Simulation summary

Calculations on WMoO6 [Fm-3m, cubic] (along: 1 0 0) with DFT-PBEsol yield an ideal tensile strength of 27.7 GPa and a tensile strain at the peak stress of 12 %.